{"formula": "SnMoSe4", "sg": "P3m1", "case": "under 4 GPa", "xc": "r2SCAN+rVV10", "remark": "doubtful", "density of states within about 0.2 eV of the Fermi level [states/eV per atom]": 0.203}
{"formula": "NiAl2", "sg": "Cmcm", "xc": "DFT-LDA", "density of states within about 0.2 eV of the Fermi level [states/eV per atom]": 0.431}
{"formula": "AlB3N2P2", "sg": "P3m1", "case": "+2.4% biaxial strain parallel to (0001), zero out-of-plane strain", "xc": "GFN1-xTB (tight binding)", "density of states within about 0.2 eV of the Fermi level [states/eV per atom]": 0.185, "energy relative to the unstrained cell [meV/atom]": 22.12, "mean in-plane stress, positive in tension [GPa]": 12.35}
{"formula": "RhCo2", "sg": "C2/m", "xc": "DFT-LDA", "density of states within about 0.2 eV of the Fermi level [states/eV per atom]": 1.630, "spin polarisation near the Fermi level [%]": -6.22, "largest spin moment on one atom [μB]": 1.521}
{"formula": "Sc2YN3", "sg": "I4/mmm", "case": "with the lattice vectors of Sc2InN3", "xc": "AM05", "density of states within about 0.2 eV of the Fermi level [states/eV per atom]": 0.034}
{"formula": "Ag3Cu3Sn2", "sg": "Pm", "case": "+0.8% (001) biaxial strain", "xc": "GGA-PBEsol", "density of states within about 0.2 eV of the Fermi level [states/eV per atom]": 0.244, "energy relative to the unstrained cell [meV/atom]": 0.596, "mean in-plane stress, positive in tension [GPa]": 0.523}
{"formula": "TiWO5", "sg": "Amm2", "case": "-3% biaxial strain in the (100) plane", "xc": "vdW-DF", "density of states within about 0.2 eV of the Fermi level [states/eV per atom]": 0.099}
{"formula": "KAu2BN2", "sg": "I4/mmm", "xc": "GGA-PBEsol", "density of states within about 0.2 eV of the Fermi level [states/eV per atom]": 0.352}
{"formula": "In2TeP", "sg": "Imma", "xc": "GGA-PBEsol", "density of states within about 0.2 eV of the Fermi level [states/eV per atom]": 0.237}
{"formula": "TaWSe2Te2", "sg": "P-6m2", "xc": "DFT-LDA", "density of states within about 0.2 eV of the Fermi level [states/eV per atom]": 0.827}
{"formula": "Hf2NbCr2N5", "sg": "R3m", "case": "-1% (0001) biaxial strain", "xc": "DFT-LDA", "remark": "doubtful", "density of states within about 0.2 eV of the Fermi level [states/eV per atom]": 0.496, "spin polarisation near the Fermi level [%]": 20.83, "energy relative to the unstrained cell [meV/atom]": 3.258}
{"formula": "AgCu2Al3", "sg": "Fmm2", "xc": "GGA-PBEsol", "density of states within about 0.2 eV of the Fermi level [states/eV per atom]": 0.300}